DFT results

Al2Ga3P2N3 (R3m) by PET-MAD-S 1.6 (machine-learned potential) => formation energy -0.55 eV atom⁻¹
FeLaBa2O6 (Fm-3m) by r2SCAN+SOC (remark: not the ground state) => magnetic moment per atom 0.30 μB/atom
Cd3Sn2S2Te3 (R-3m) by PBEsol => Hill-averaged shear modulus GH 22.71 GPa, Young's modulus E in the Hill approximation 60.40 GPa, Poisson's ratio νH in the Hill approximation 0.330, longitudinal sound speed in the polycrystalline material 3.661 km/s, polycrystalline shear wave velocity 1.846 km/s, Debye temperature from elastic constants 209.5 K
AlGaSc3N5 (I4mm) by RS-DDH => calculated energy gap 1.26 eV
RbKO2 (C2/c) by r2SCAN => lowest zone-centre optic mode frequency (negative when imaginary) 66.83 cm-1
Fe4LaCa3C4 (I4mm), -1.5% biaxial strain parallel to (100) by PBEsol => V/N 15.4 Å³ per atom
BiLuO3 (R3c) by r2SCAN => lowest zone-centre optic mode frequency (negative when imaginary) 72.28 cm-1, lattice thermal conductivity at 300 K, averaged over x, y and z 3.635 W m-1 K-1, phonon thermal conductivity κph in the plane normal to c at 300 K 3.648 W m-1 K-1, directionally averaged lattice thermal conductivity at 300 K without isotope scattering 3.635 W m-1 K-1
Hf3Al2B4 (R32), +1.6% uniaxial strain along [1-100] by WC => calculated energy gap 0.00 eV
Y3ScS6 (Cm) by rVV10 => formation energy -2.14 eV atom⁻¹
Sc2NbZn (P4/mmm), -3.6% biaxial strain in the (100) plane, other dimensions held by r2SCAN => DOS within ~0.2 eV of EF 0.784 states/eV per atom, mean Fermi speed 3.398 10⁵ m/s, E_strain 37.33 meV atom⁻¹, mean biaxial stress (tension positive) -9.085 GPa
Al3PAsSb (P3m1) by PET-MAD-S 1.6 (machine-learned potential) (remark: without LO-TO splitting) => top zone-centre optical mode 438 cm-1
Sb3GaPAs3 (R3m) by PBEsol => formation energy 0.10 eV atom⁻¹
Ag2SrBaP2 (P-3m1) by r2SCAN+D4+SOC => V/N 24.4 Å³ per atom
Sn2TiS6 (C2/m), on the lattice of Sn2TiSe6 by HISS+SOC => calculated energy gap 1.03 eV
InBSb2 (P-4m2) by r2SCAN => density 5.934 g cm⁻³, average nearest-neighbour interatomic distance 2.523 Å, unit-cell parameter a 4.105 Å, unit cell dimension c 12.26 Å, mean B-site bond distance (CN = 4) 2.389 Å
GaRhNbLi (F-43m) by WC => formation energy -0.52 eV atom⁻¹